Calculated properties

Formula	Theory	Remark	VBM of the bottom layer relative to the top layer [eV]
In2Se3-oct/Cu2WS4 vdW heterojunction	r²SCAN+rVV10 with HSE06 band edges	this method failed a lab check: barrier for holes	0.502